{"formula": "Au1 Mg1 Rb1 Te2", "sg": "Cmme", "xc": "r²SCAN", "a-axis lattice constant [Å]": 6.824, "unit-cell parameter b [Å]": 15.29, "lattice constant c [Å]": 6.634, "density [g cm⁻³]": 5.393, "average nearest-neighbour interatomic distance [Å]": 2.894}